When N7 Nb6 Ti1 (#166) is calculated with PBEsol, the calculated density is 8.079 g/cc, the nearest-neighbor distance averaged over all atoms is 2.171 angstrom, the lattice parameter along the a axis is 3.064 angstrom, the unit-cell edge length c is 53.33 angstrom and the average Ti-site bond length (6 nearest neighbors) is 2.124 angstrom.
We ran r2SCAN on O1 Pd1 (#216) and found that its calculated density is 7.208 g/cc, its nearest-neighbor distance averaged over all atoms is 2.092 angstrom, its lattice parameter along the a axis is 4.832 angstrom and its shortest interatomic distance involving Pd is 2.092 angstrom. In experiments on O1 Pd1 (P42/mmc), the density is 8.2 g/cm³.
When ZnZr2 (I4/mmm) is calculated with PBE, the calculated density is 6.716 g/cc, the nearest-neighbor distance averaged over all atoms is 2.925 angstrom, the lattice parameter along the a axis is 3.293 angstrom, the unit-cell edge length c is 11.30 angstrom and the average Zn-site bond length (12 nearest neighbors) is 3.048 angstrom. In the lab, it shows a = 3.3, c = 11.26 Å (MoSi2 type).
We ran PBEsol on Mn1 O4 Ti2 (#227) (+0.5% [110] uniaxial strain) and found that its calculated density is 4.699 g/cc, its nearest-neighbor distance averaged over all atoms is 1.993 angstrom, its shortest center-to-vertex distance in the Mn coordination polyhedron is 1.975 angstrom, its longest Mn bond length in the first coordination shell is 1.976 angstrom and its ⟨ε_⊥⟩ is -0.191 %. When unstrained Mn1 O4 Ti2 (spinel, Fd-3m) is measured, the density is 4.37 g/cm³ (pycnometry).
When Al1 As1 Ga1 N1 (#8) (Cm ordered phase, 58% dissimilar pairs) is calculated with PBEsol, the calculated density is 4.831 g/cc, the nearest-neighbor distance averaged over all atoms is 2.062 angstrom, the lattice parameter along the a axis is 11.59 angstrom, the cell length b is 7.110 angstrom, the unit-cell edge length c is 8.465 angstrom and the conventional unit-cell parameter β is 133.0 degrees.
When Ag1 Au1 Pb3 (#5) is calculated with r2SCAN, the calculated density is 11.72 g/cc, the nearest-neighbor distance averaged over all atoms is 2.928 angstrom, the lattice parameter along the a axis is 11.33 angstrom, the cell length b is 6.790 angstrom, the unit-cell edge length c is 6.956 angstrom and the conventional unit-cell parameter β is 101.1 degrees.
We ran PBEsol on ordered Al0.5Ga0.5As (#8) and found that its calculated density is 4.486 g/cc, its nearest-neighbor distance averaged over all atoms is 2.454 angstrom, its lattice parameter along the a axis is 17.45 angstrom, its cell length b is 4.015 angstrom, its unit-cell edge length c is 8.031 angstrom and its conventional unit-cell parameter β is 103.3 degrees.
When ScPb2AsO6 (P4/mmm) is calculated with PBEsol, the calculated density is 8.413 g/cc, the nearest-neighbor distance averaged over all atoms is 2.071 angstrom, the lattice parameter along the a axis is 4.005 angstrom, the unit-cell edge length c is 7.755 angstrom and the average Sc-site bond length (6 nearest neighbors) is 2.045 angstrom.
When MgHgCl4 (P-4m2) is calculated with PBE+D3(BJ), the calculated density is 3.819 g/cc and the nearest-neighbor distance averaged over all atoms is 2.451 angstrom.
We ran PBEsol on As1 Bi2 Ga3 (#156) and found that its calculated density is 6.796 g/cc, its nearest-neighbor distance averaged over all atoms is 2.594 angstrom, its lattice parameter along the a axis is 4.317 angstrom, its unit-cell edge length c is 10.63 angstrom and its average Bi-site bond length (4 nearest neighbors) is 2.701 angstrom.
We ran PBEsol on C1 N3 Zr4 (#221) (+2.4% (001) biaxial strain) and found that its calculated density is 6.957 g/cc, its nearest-neighbor distance averaged over all atoms is 2.272 angstrom, its shortest center-to-vertex distance in the C coordination polyhedron is 2.272 angstrom, its longest C bond length in the first coordination shell is 2.346 angstrom and its relative change in the (001) interplanar spacing is -0.832 %.
When zinc blende FeO is calculated with LDA (remark: not the ground state), the calculated density is 5.373 g/cc, the nearest-neighbor distance averaged over all atoms is 1.932 angstrom, the lattice parameter along the a axis is 4.462 angstrom and the average O-site bond length (4 nearest neighbors) is 1.932 angstrom. When FeO (wüstite, Fm-3m) is measured, the density is 5.745 g/cm³ (actual composition about Fe0.95O).
When Na2LiMnF6 (Fm-3m) is calculated with PBEsol, the calculated density is 3.192 g/cc, the nearest-neighbor distance averaged over all atoms is 2.080 angstrom, the lattice parameter along the a axis is 7.728 angstrom and the average Na-site bond length (12 nearest neighbors) is 2.732 angstrom.
We ran PBE on Al1 Mg3 (#221) and found that its calculated density is 1.975 g/cc, its nearest-neighbor distance averaged over all atoms is 3.097 angstrom, its lattice parameter along the a axis is 4.379 angstrom and its average Mg-site bond length (12 nearest neighbors) is 3.097 angstrom.
When Na2H2SbBr (Pm) is calculated with PBE, the calculated density is 3.053 g/cc, the nearest-neighbor distance averaged over all atoms is 2.250 angstrom, the lattice parameter along the a axis is 4.770 angstrom, the cell length b is 4.080 angstrom, the unit-cell edge length c is 7.062 angstrom and the conventional unit-cell parameter β is 98.96 degrees.
When Pb1 S2 Sn1 (#156) is calculated with rev-vdW-DF2, the calculated density is 5.132 g/cc, the nearest-neighbor distance averaged over all atoms is 2.788 angstrom, the lattice parameter along the a axis is 4.941 angstrom, the unit-cell edge length c is 5.969 angstrom and the average Sn-site bond length (4 nearest neighbors) is 2.820 angstrom. Measurements on Pb1 S2 Sn1 (teallite, Pnma) find a density of 6.36 g/cm³ (measured specific gravity).
We ran PBEsol on Al2 Ge1 O7 Si1 (#8) and found that its calculated density is 3.836 g/cc, its nearest-neighbor distance averaged over all atoms is 1.704 angstrom, its lattice parameter along the a axis is 6.350 angstrom, its cell length b is 7.835 angstrom, its unit-cell edge length c is 4.924 angstrom and its conventional unit-cell parameter β is 109.6 degrees.
We ran LDA on O6 Pb2 Sn1 Ti1 (#99) and found that its calculated density is 8.864 g/cc, its nearest-neighbor distance averaged over all atoms is 2.068 angstrom, its lattice parameter along the a axis is 3.964 angstrom, its unit-cell edge length c is 8.070 angstrom and its average Sn-site bond length (5 nearest neighbors) is 2.007 angstrom.
When Al4 Co1 Ni2 Ru1 (#166) is calculated with PBE, the calculated density is 6.444 g/cc, the nearest-neighbor distance averaged over all atoms is 2.495 angstrom, the lattice parameter along the a axis is 4.121 angstrom, the unit-cell edge length c is 20.26 angstrom and the average Co-site bond length (8 nearest neighbors) is 2.505 angstrom.
We ran PBEsol on Ge3 Hf3 N8 (#146) and found that its calculated density is 8.349 g/cc, its nearest-neighbor distance averaged over all atoms is 1.891 angstrom, its lattice parameter along the a axis is 9.358 angstrom, its unit-cell edge length c is 6.809 angstrom and its average Hf-site bond length (4 nearest neighbors) is 2.093 angstrom.
We ran PBE+D3(BJ) on ordered AsSbSe1.5Te1.5 (#8) and found that its calculated density is 6.304 g/cc, its nearest-neighbor distance averaged over all atoms is 2.772 angstrom, its lattice parameter along the a axis is 19.12 angstrom, its cell length b is 4.032 angstrom, its unit-cell edge length c is 6.978 angstrom and its conventional unit-cell parameter β is 97.14 degrees.
When Nb1 S4 Ti1 (#115) is calculated with PBE, the calculated density is 3.995 g/cc, the nearest-neighbor distance averaged over all atoms is 2.446 angstrom, the lattice parameter along the a axis is 4.241 angstrom, the unit-cell edge length c is 6.217 angstrom and the average S-site bond length (2 nearest neighbors) is 2.446 angstrom.
When HfSiO4 (F-43m) is calculated with PBE, the calculated density is 3.207 g/cc and the nearest-neighbor distance averaged over all atoms is 1.684 angstrom. Experimentally, HfSiO4 (zircon type (hafnon), I41/amd) has a density of 6.97 g/cm³ (synthetic).
When ErYGaCd (F-43m) is calculated with PBEsol, the calculated density is 7.735 g/cc, the nearest-neighbor distance averaged over all atoms is 3.126 angstrom, the lattice parameter along the a axis is 7.220 angstrom and the average Ga-site bond length (8 nearest neighbors) is 3.126 angstrom.